With r²SCAN+rVV10, we obtain for one Ne atom in organosilicate glass (SiCOH) with one methyl group to each Si (modelled as Si22C22O33H66) (at one cell's bottleneck, centred 1.56 Å from the nearest atom of the undisturbed glass, closest contact Ne to H 2.48 Å) (remark: the glass is a bond-switching model) a length of the hop over the barrier of 5.0 Å, a largest net move of an atom of the glass in the hop over the barrier of 0.5 Å, a barrier of that single hop from its shallower side (at coarser settings) of 0.12 eV and a barrier of that single hop from its deeper side (at coarser settings) of 0.15 eV.

With r²SCAN+rVV10, we obtain for one He atom in amorphous fluorinated silicon oxide (SiOF) with 7 at.% fluorine (simulation cell Si36F8O68) (at one supercell's bottleneck, ringed by 11 Si and 11 O atoms and centred 2.21 Å from the nearest atom of the empty host, with a closest He–O contact of 2.42 Å) (remark: the glass is a bond-switching model) a length of the hop over the barrier of 6.2 Å, a largest net move of an atom of the glass in the hop over the barrier of 0.1 Å, a barrier of that single hop from its shallower side (at coarser settings) of 0.15 eV and a barrier of that single hop from its deeper side (at coarser settings) of 0.19 eV.

With r²SCAN+rVV10, we obtain for one N2 molecule in organosilicate glass (SiCOH) with two methyl groups to three Si (modelled as Si27C18O45H54) (at one cell's bottleneck, centred 2 Å from the nearest atom of the undisturbed glass, closest contact N to H 2.61 Å) (remark: the glass is a bond-switching model; the top is approximate, as no saddle converged) a length of the hop over the barrier of 3.2 Å, a largest net move of an atom of the glass in the hop over the barrier of 0.9 Å, a barrier of that single hop from its shallower side (at coarser settings) of 0.06 eV and a barrier of that single hop from its deeper side (at coarser settings) of 0.07 eV.

With r²SCAN+rVV10, we obtain for one Ne atom in amorphous SiCN:H with a hydrogen content of 39 at.% (simulation cell Si36N22C28H54) (at the bottleneck of one simulation cell, in a ring of 13 Si, 10 C and 3 N atoms, centered 2 Å from the nearest atom of the unperturbed glass, shortest contact Ne–H 2.12 Å) (remark: the glass is a bond-switching model) a length of the hop over the barrier of 5.5 Å, a largest net move of an atom of the glass in the hop over the barrier of 0.0 Å, a barrier of that single hop from its shallower side (at coarser settings) of 0.26 eV and a barrier of that single hop from its deeper side (at coarser settings) of 0.29 eV.

Calculations on one NH3 molecule in SiOCN (amorphous, 11 at% H, model formula Si40O40N18C10H14) (at the bottleneck of a single glass model, ring made of 10 Si, 4 C and 6 O, centered 1.13 Å from the nearest atom of the undeformed glass, closest gas–glass pair H–H at 1.95 Å) with r²SCAN+rVV10 (remark: the glass is a bond-switching model) yield a length of the hop over the barrier of 4.4 Å, a largest net move of an atom of the glass in the hop over the barrier of 0.5 Å, a barrier of that single hop from its shallower side (at coarser settings) of 0.78 eV and a barrier of that single hop from its deeper side (at coarser settings) of 0.85 eV.

With r²SCAN+rVV10, we obtain for one Cl2 molecule in densified amorphous SiO2 (at one cell's bottleneck, in a ring of 9 Si and 9 O atoms, centred 1.83 Å from the nearest atom of the undisturbed glass, closest contact Cl to O 2.48 Å) (remark: the glass is a bond-switching model; for the intact gas, which may also react with the glass) a length of the hop over the barrier of 2.7 Å, a largest net move of an atom of the glass in the hop over the barrier of 0.8 Å, a barrier of that single hop from its shallower side (at coarser settings) of 0.43 eV and a barrier of that single hop from its deeper side (at coarser settings) of 2.52 eV.

With r²SCAN+rVV10, we obtain for one H2 molecule in phosphosilicate glass with one P to eight Si (modelled as Si32P4O74) (at one cell's bottleneck, in a ring of 9 Si, 1 P and 10 O atoms, centred 2.13 Å from the nearest atom of the undisturbed glass, closest contact H to O 2.35 Å) (remark: the glass is a bond-switching model) a length of the hop over the barrier of 3.8 Å, a largest net move of an atom of the glass in the hop over the barrier of 0.1 Å, a barrier of that single hop from its shallower side (at coarser settings) of 0.22 eV and a barrier of that single hop from its deeper side (at coarser settings) of 0.39 eV.

With r²SCAN+rVV10, we obtain for one CH4 molecule in organosilicate glass (SiCOH) with 25% of the bridging O atoms replaced by CH2 (Si32C16O48H32 supercell) (at the bottleneck of a single glass model, ring made of 11 Si, 5 C and 6 O, centered 1.43 Å from the nearest atom of the undeformed glass, closest gas–glass pair H–H at 1.79 Å) (remark: the glass is a bond-switching model) a length of the hop over the barrier of 7.7 Å, a largest net move of an atom of the glass in the hop over the barrier of 0.1 Å, a barrier of that single hop from its shallower side (at coarser settings) of 1.60 eV and a barrier of that single hop from its deeper side (at coarser settings) of 1.60 eV.